Simulation summary

WC run on ScInGaAlO6 [R3] (remark: doubtful: it includes the strain energy of another functional's geometry) finished: ΔE_mix vs. R3 ScIn2AlO6 and R3 ScGa2AlO6 = 16.52 meV/atom